First-principles data

r²SCAN gives Mg4Au3As (magnesium gold arsenide) (space group R-3m, No. 166) a density of states within about 0.4 eV of the Fermi level of 0.255 states/eV per atom. r²SCAN gives intermetallic BaCuGa3 (space group I4mm, No. 107) a density of states within about 0.4 eV of the Fermi level of 0.408 states/eV per atom. LDA gives Pd substituting for Cd in stannite Cu2CdSiTe4 (space group I-42m) (1 in 4) (remark: doubtful: it includes the strain energy of another functional's geometry) a substitution energy of 0.7 eV. r²SCAN predicts that intermetallic Zr5In3 (space group Fmmm, No. 69) has a lattice constant a of 6.554 Å, a lattice constant b of 8.303 Å, a lattice constant c of 13.13 Å, a density of 7.444 g/cm³, a mean distance to the nearest neighbour of 3.086 Å and a shortest distance between two atoms of 3.079 Å. PBEsol+DMFT predicts that FeAlF6 (space group R-3) has a largest lasting moment of a d shell in the paramagnet of 4.812 μB and a largest instantaneous moment of a d shell of 4.829 μB. G0W0+BSE gives the (110) surface of Zn2SnO4 (space group Cmmm) (4.8 Å film) a binding energy of the lowest direct exciton of 1.285 eV and an energy of the lowest bright exciton of 3.534 eV. r²SCAN predicts that intermetallic Ba3Pt3Ga (space group P-1, No. 2) has a density of states within about 0.4 eV of the Fermi level of 0.427 states/eV per atom. r2SCAN+rVV10 predicts that the (100) surface plane of SrInAlTe4 (strontium indium aluminum telluride) (space group P4/nbm, No. 125) (slab thickness = 12.4 Å) has an electron affinity of 4.3 eV. HSE12s predicts that bismuth on the barium site (10-fold site) in barium iridate (BaIrO3) (space group C2/c, No. 15) (1 out of 6) has a density of states within about 0.4 eV of the Fermi level of 0.259 states/eV per atom. MACE-MPA-0 (machine-learned potential) gives Mg2RuIn (space group P63/mmc) a bulk modulus of 71 GPa. SevenNet-0 (machine-learned potential) predicts that HfZrTi2O8 (space group P2) has a formation energy of -3.3 eV per atom. SevenNet-0 (machine-learned potential) predicts that intermetallic CaSc4Ni5 (space group P4/mmm, No. 123) has a formation energy of -0.4 eV per atom. HSE06 predicts that Mg2Mo3O8 (space group P63mc) (remark: doubtful: a label or description may not fit the structure that was computed) has a computed widest gap near the Fermi level of 1.900 eV and a computed gap between filled and empty levels of 1.900 eV. PBEsol gives Cl substituting for P (8-fold site) in WP2 (space group C2/m) (4.17% Cl) a density of states within about 0.4 eV of the Fermi level of 0.308 states/eV per atom. r²SCAN predicts that Hf2RuSi2 (hafnium ruthenium silicide) (space group C2/m, No. 12) has a density of states within about 0.4 eV of the Fermi level of 0.440 states/eV per atom. HSE06 predicts that neutral antisite arsenic on the antimony sublattice in ordered ScAs0.5Sb0.5 (space group P6_3/mmc, No. 194) (32-atom host supercell) (remark: doubtful) has a density of states within about 0.4 eV of the Fermi level of 0.128 states/eV per atom. HSE06 predicts that the (101) surface plane of intermetallic Cr4Ga (space group I4/m, No. 87) (slab thickness = 7.9 Å) has a density of states within about 0.2 eV of the Fermi level of 0.395 states/eV per atom. r²SCAN gives Sc2MnTeO8 (space group Cmmm, No. 65) a largest spin moment on one atom of 2.651 μB. HSE06 gives BaSr2Au3Zn6Ga3 (space group Fmm2) a computed band gap of 0.0 eV. optB86b-vdW+U predicts that magnesium on the indium site in In2MnTeO8 (space group Cmmm, No. 65) (1 out of 4) has a computed widest gap near the Fermi level of 0.494 eV and a computed gap between filled and empty levels of 0.000 eV. r2SCAN-L predicts that the (100) surface plane of intermetallic PdZn3 (space group I4/mmm, No. 139) (slab thickness = 9.2 Å) has a work function of 4.4 eV. PBEsol gives the (11-20) surface plane of ordered Ga0.25Al0.75As0.75Sb0.25 (space group P3m1, No. 156) (slab thickness = 8.2 Å) an ionization potential of 5.2 eV. HSEsol gives InGaSe3 (indium gallium selenide) (space group Cmc2_1, No. 36) a mean electron effective mass of 0.14 electron masses. PBEsol predicts that F substituting for O (site 7 of 9) in La4LuScO9 (space group Cm) (1 in 18) has a computed widest gap near the Fermi level of 3.240 eV and a computed gap between filled and empty levels of 0.122 eV. HSE06 predicts that bismuth on the molybdenum site in ordered W0.5Mo0.5STe (space group R3m, No. 160) (1 out of 4) (remark: doubtful: the moment doesn't fit the electron count, so bands are partly filled on this k-mesh) has a computed gap between filled and empty levels of 0.000 eV, a net spin moment of the cell of 1.5 μB and a largest spin moment on one atom of 0.214 μB. HSE06 gives intermetallic Ti4Ru5Ga (space group P4/mmm, No. 123) a density of states within about 0.2 eV of the Fermi level of 0.170 states/eV per atom. r²SCAN gives Au substituting for Pd (next to 4 Ag, 2 Nb and 6 Pd) in NbPd5Ag2 (space group I4/mmm) (1 in 20) a density of states within about 0.4 eV of the Fermi level of 0.454 states/eV per atom. HSE06 gives the (110) surface of CaAg2In (space group Fm-3m) (4.9 Å film) a density of states within about 0.2 eV of the Fermi level of 0.403 states/eV per atom. BEEF-vdW gives Ni8CuRhAl10 (space group I4/mmm) a density of states within about 0.4 eV of the Fermi level of 0.419 states/eV per atom. PBEsol gives iridium on the platinum site (site 1 of 4) in intermetallic V2Pt9Ag (space group P4/mmm, No. 123) (1 out of 18) (remark: doubtful) a net spin moment of the cell of 1.424 μB. PBEsol gives the (100) surface plane of SrAg2GaSi (strontium silver gallium silicide) (space group I4mm, No. 107) (slab thickness = 6.7 Å) a density of states within about 0.2 eV of the Fermi level of 0.563 states/eV per atom. HSE06 gives the (110) surface plane of intermetallic MnFeAl (space group I4mm, No. 107) (slab thickness = 9.4 Å) (remark: doubtful: it includes the strain energy of another functional's geometry) a surface energy of 1.8 J/m².